Task: estimate the transition-state theory on rev-vdW-DF2//r2SCAN+rVV10 result for the reaction Ru(tmm)(CO)3 → C7H5O3Ru* + H* (by C-H scission; Ru(tmm)(CO)3 = tricarbonyl(trimethylenemethane)ruthenium) at a full inhibitor layer of ethanethiol (bound by EtSH → C2H5S* + ½ H2; 6.3 per nm²), less one molecule per cell, on clean (0001) surface of ruthenium (1.57 nm² slab cell, gas phase at 10 Pa) (remark: not checked against measurements; an unconfirmed saddle; assumes that the H is carried off; the inhibitors move aside, over an unknown barrier; with estimated vibrations).
Answer: log10(r_net / s⁻¹) per site at 150 °C, competing reactions neglected -22.4, log10(r_net / s⁻¹) per site at 250 °C, competing reactions neglected -18.4 and log10(r_net / s⁻¹) per site at 350 °C, competing reactions neglected -15.6

Q: What does transition-state theory on r2SCAN+rVV10 give for the reaction Hf(NMe2)4 → Hf(NMe2)3* + NMe2* (Hf(NMe2)4 = tetrakis(dimethylamido)hafnium) at a full inhibitor layer of pyridine (bound by pyridine → C5H4N* + ½ H2; 4.7 per nm²), less one molecule per cell, on clean (110) surface of tungsten (1.48 nm² slab cell, gas phase at 10 Pa) (remark: not checked against measurements; the inhibitors move aside, over an unknown barrier; the product can fall back, so it assumes a further step that takes 1 s; with estimated vibrations)?
A: The log10(r_net / s⁻¹) per site at 150 °C, competing reactions neglected is -24.7, the log10(r_net / s⁻¹) per site at 250 °C, competing reactions neglected is -21.4 and the log10(r_net / s⁻¹) per site at 350 °C, competing reactions neglected is -20.3.

Q: What does transition-state theory on r2SCAN+rVV10 give for the reaction [C2H3O2]* + Mo(CO)6 → [C2H3O2]Mo(CO)5* + CO at a full inhibitor layer of acetic acid (bound by AcOH + OH* → C2H3O2* + H2O; 5.4 per nm²) on amorphous Al2O3 with 7.2 OH per nm² (1.11 nm² cell, gas at 10 Pa) (remark: not checked against measurements; one patch of a glass that a learned potential made; the reference layer relaxed to a lower form; the slab has a lower form; with estimated vibrations)?
A: The log10(r_net / s⁻¹) per site at 150 °C, competing reactions neglected is -8.9, the log10(r_net / s⁻¹) per site at 250 °C, competing reactions neglected is -7.1 and the log10(r_net / s⁻¹) per site at 350 °C, competing reactions neglected is -5.8.

Q: What does transition-state theory on r2SCAN+rVV10 give for the reaction [C4H12NSi]* + Ru(tmm)(CO)3 → [C4H12NSi]Ru(tmm)(CO)2* + CO (Ru(tmm)(CO)3 = tricarbonyl(trimethylenemethane)ruthenium) at a full inhibitor layer of bis(dimethylamino)dimethylsilane (bound by SiMe2(NMe2)2 + H* → SiC4H12N* + C2H7N; 0.7 per nm²) on methyl-terminated amorphous SiO2 with residual OH (2.8 Si-CH3 and 1.4 OH per nm²), a model of SiOCH (1.45 nm² slab cell, gas phase at 10 Pa) (remark: not checked against measurements; an unconfirmed saddle; one patch of a glass that a learned potential made; the slab may have a lower form; with estimated vibrations)?
A: The log10(r_net / s⁻¹) per site at 150 °C, competing reactions neglected is -17.6, the log10(r_net / s⁻¹) per site at 250 °C, competing reactions neglected is -14.3 and the log10(r_net / s⁻¹) per site at 350 °C, competing reactions neglected is -12.1.

Task: estimate the transition-state theory on optB88-vdW//r2SCAN+rVV10 result for the reaction Mo(cht)(CO)3 → Mo(cht)(CO)3* (between the inhibitors; Mo(cht)(CO)3 = tricarbonyl(cycloheptatriene)molybdenum) at a full inhibitor layer of trimethoxy(propyl)silane (bound by Si(nPr)(OMe)3 → SiC5H13O2* + CH2O* + ½ H2; 2.0 per nm²) on bare Mo(110) (1.54 nm² cell, gas at 10 Pa) (remark: not checked against measurements; from a constrained structure, not a true saddle; the inhibitors move aside, over an unknown barrier; the top may be a constrained point on the way into the layer; with estimated vibrations).
Answer: log10(r_net / s⁻¹) per site at 150 °C, competing reactions neglected -7.3, log10(r_net / s⁻¹) per site at 250 °C, competing reactions neglected -6.8 and log10(r_net / s⁻¹) per site at 350 °C, competing reactions neglected -6.3

Q: What does transition-state theory on HSE06-D3(BJ)//r2SCAN+rVV10 give for the reaction Ru(tmm)(CO)3 → Ru(tmm)(CO)2* + CO (Ru(tmm)(CO)3 = tricarbonyl(trimethylenemethane)ruthenium) at a full inhibitor layer of (dimethylamino)trimethylsilane (bound by SiMe3(NMe2) + H* → SiC3H9* + C2H7N; 2.7 per nm²), less one molecule per cell, on amorphous MoO3 with 4.1 × 10¹⁴ OH/cm² (model of Mo native oxide) (1.46 nm² slab cell, gas phase at 10 Pa) (remark: not checked against measurements; a structure isn't fully relaxed; from a constrained structure, not a true saddle; one patch of a glass that a learned potential made; with estimated vibrations)?
A: The log10(r_net / s⁻¹) per site at 150 °C, competing reactions neglected is -16.3, the log10(r_net / s⁻¹) per site at 250 °C, competing reactions neglected is -13.3 and the log10(r_net / s⁻¹) per site at 350 °C, competing reactions neglected is -11.1.

Task: estimate the transition-state theory on ωB97M-V//r2SCAN+rVV10 result for the reaction N-H* + HfCl4 → N-HfCl3* + HCl at a full inhibitor layer of trichloro(propyl)silane (bound by Si(nPr)Cl3 + H* → SiC3H7Cl2* + HCl; 2.6 per nm²), less one molecule per cell, on a-Si3N4 surface bearing 4.3 NH2 groups and 4.3 NH groups per nm² (1.16 nm² slab cell, gas phase at 10 Pa) (remark: not checked against measurements; an unconfirmed saddle; its edge-sharing tetrahedra may be unusually reactive; one patch of a glass that a learned potential made; the slab has a lower form; with estimated vibrations).
Answer: log10(r_net / s⁻¹) per site at 150 °C, competing reactions neglected -10.8, log10(r_net / s⁻¹) per site at 250 °C, competing reactions neglected -9.1 and log10(r_net / s⁻¹) per site at 350 °C, competing reactions neglected -7.9

Q: What does transition-state theory on HSE06-D3(BJ)//r2SCAN+rVV10 give for the reaction [C4H9O3P]H* + MoCl5 → [C4H9O3P]MoCl4* + HCl at a full inhibitor layer of butylphosphonic acid (bound by BuPO3H2 + OH* → PC4H10O3* + H2O; 4.7 per nm²), less one molecule per cell, on amorphous Ta2O5 with 4.7 OH per nm² (1.27 nm² cell, gas at 10 Pa) (remark: not checked against measurements; a chelated product may be lower; from a constrained structure, not a true saddle; one patch of a glass that a learned potential made; the products lie above the transition state; the reference layer relaxed to a lower form; the separated products may be too high; the slab has a lower form; with estimated vibrations)?
A: The log10(r_net / s⁻¹) per site at 250 °C, competing reactions neglected is 4.1, the log10(r_net / s⁻¹) per site at 400 °C, competing reactions neglected is 4.0 and the log10(r_net / s⁻¹) per site at 550 °C, competing reactions neglected is 3.7.

Task: estimate the transition-state theory on rev-vdW-DF2//r2SCAN+rVV10 result for the reaction EtSH → SH* + C2H5* (EtSH = ethanethiol) on clean (111) surface of copper (0.88 nm² slab cell, gas phase at 10 Pa) (remark: this method missed its lab check on sticking probabilities; the product can fall back, so it assumes a further step that takes 1 s; with estimated vibrations).
Answer: log10(r_net / s⁻¹) per site at 150 °C, competing reactions neglected -5.5, log10(r_net / s⁻¹) per site at 250 °C, competing reactions neglected -6.9, log10(r_net / s⁻¹) per site at 350 °C, competing reactions neglected -7.8 and log10(r_net / s⁻¹) per site at 450 °C, competing reactions neglected -8.5

Task: estimate the transition-state theory on r2SCAN+rVV10 result for the reaction [CH3O3S]* + HfCp(NMe2)3 → NMe2* + [CH3O3S]Hf(C5H5)(NMe2)2* (HfCp(NMe2)3 = (cyclopentadienyl)tris(dimethylamido)hafnium) at a full inhibitor layer of methanesulfonic acid (bound by MeSO3H + OH* → CH3SO3* + H2O; 4.2 per nm²), less one molecule per cell, on a-HfO2 slab with 6.7 surface OH per nm² (1.19 nm² slab cell, gas phase at 10 Pa) (remark: not checked against measurements; from a constrained structure, not a true saddle; one patch of a glass that a learned potential made; the product can fall back, so it assumes a further step that takes 1 s; the reference layer relaxed to a lower form; with estimated vibrations).
Answer: log10(r_net / s⁻¹) per site at 150 °C, competing reactions neglected -18.2, log10(r_net / s⁻¹) per site at 250 °C, competing reactions neglected -16.3 and log10(r_net / s⁻¹) per site at 350 °C, competing reactions neglected -16.6

Task: estimate the transition-state theory on optB88-vdW//r2SCAN+rVV10 result for the reaction [CHO2]* + MoO2Cl2 → Cl* + [CHO2]MoO2Cl* at a full inhibitor layer of HCOOH (bound by HCOOH → CHO2* + ½ H2; 5.6 per nm²) on bare TiN(100) (1.78 nm² cell, gas at 10 Pa) (remark: not checked against measurements; from a constrained structure, not a true saddle; in the adsorbed product the ligand only bridges to the surface; the constraint may raise the top; the product can fall back, so it assumes a further step that takes 1 s; with estimated vibrations).
Answer: log10(r_net / s⁻¹) per site at 250 °C, competing reactions neglected -12.9, log10(r_net / s⁻¹) per site at 400 °C, competing reactions neglected -13.2 and log10(r_net / s⁻¹) per site at 550 °C, competing reactions neglected -13.3

Q: What does transition-state theory on optB88-vdW//r2SCAN+rVV10 give for the reaction O-[C3H9Si]* + Ti(NMe2)4 → O-Ti(NMe2)3* + [C3H9Si]NMe2 (Ti(NMe2)4 = tetrakis(dimethylamido)titanium) at a full inhibitor layer of (dimethylamino)trimethylsilane (bound by SiMe3(NMe2) + H* → SiC3H9* + C2H7N; 3.4 per nm²), less one molecule per cell, on a-TiO2 slab with 4.1 surface OH per nm² (1.46 nm² slab cell, gas phase at 10 Pa) (remark: not checked against measurements; one patch of a glass that a learned potential made; with estimated vibrations)?
A: The log10(r_net / s⁻¹) per site at 150 °C, competing reactions neglected is -19.0, the log10(r_net / s⁻¹) per site at 250 °C, competing reactions neglected is -16.2 and the log10(r_net / s⁻¹) per site at 350 °C, competing reactions neglected is -14.3.

Q: What does transition-state theory on r2SCAN+rVV10 give for the reaction Hf(NMe2)4 → C8H23HfN4* + H* (by C-H scission; Hf(NMe2)4 = tetrakis(dimethylamido)hafnium) at a full inhibitor layer of bis(dimethylamino)dimethylsilane (bound by SiMe2(NMe2)2 → SiC6H17N2* + ½ H2; 1.2 per nm²), less one molecule per cell, on bare Pt(111) (1.67 nm² cell, gas at 10 Pa) (remark: not checked against measurements; assumes that the H is carried off; with estimated vibrations)?
A: The log10(r_net / s⁻¹) per site at 150 °C, competing reactions neglected is 1.4, the log10(r_net / s⁻¹) per site at 250 °C, competing reactions neglected is 3.5 and the log10(r_net / s⁻¹) per site at 350 °C, competing reactions neglected is 4.0.

Task: estimate the transition-state theory on rev-vdW-DF2//r2SCAN+rVV10 result for the reaction O-H* + HfCl4 → O-HfCl3* + HCl at a full inhibitor layer of 3-hexyne (bound by hexyne + H* → C6H11*; 2.8 per nm²) on Cu2O(100) with bridging OH at an areal density of 5.6/nm², standing in for copper's native oxide (1.43 nm² slab cell, gas phase at 10 Pa) (remark: not checked against measurements; a higher saddle may lie on the way; an unconfirmed saddle; the rate leaves out the wait in a deeper state, so may be far too fast; with estimated vibrations).
Answer: log10(r_net / s⁻¹) per site at 250 °C, competing reactions neglected 0.0

Q: What does transition-state theory on rev-vdW-DF2//r2SCAN+rVV10 give for the reaction Ru(tmm)(CO)3 → Ru(tmm)(CO)2* + CO (Ru(tmm)(CO)3 = tricarbonyl(trimethylenemethane)ruthenium) on OH-terminated a-WO3 (4.1 OH/nm²) as a model for tungsten native oxide (1.46 nm² slab cell, gas phase at 10 Pa) (remark: this method missed its lab check on sticking probabilities; one patch of a glass that a learned potential made; with estimated vibrations)?
A: The log10(r_net / s⁻¹) per site at 150 °C, competing reactions neglected is -13.7, the log10(r_net / s⁻¹) per site at 250 °C, competing reactions neglected is -11.2, the log10(r_net / s⁻¹) per site at 350 °C, competing reactions neglected is -9.5 and the log10(r_net / s⁻¹) per site at 450 °C, competing reactions neglected is -8.2.

Q: What does transition-state theory on r2SCAN+rVV10 give for the reaction N-H* + SiH4 → N-SiH3* + H2 on amorphous Si2N2O with 1.7 NH2, 3.4 OH and 3.4 NH per nm² (1.18 nm² cell, gas at 10 Pa) (remark: this method missed its lab check on sticking probabilities; its edge-sharing tetrahedra may be unusually reactive; one patch of a glass that a learned potential made; the slab has a lower form; with estimated vibrations)?
A: The log10(r_net / s⁻¹) per site at 150 °C, competing reactions neglected is -13.8, the log10(r_net / s⁻¹) per site at 250 °C, competing reactions neglected is -11.1, the log10(r_net / s⁻¹) per site at 350 °C, competing reactions neglected is -9.2 and the log10(r_net / s⁻¹) per site at 450 °C, competing reactions neglected is -7.8.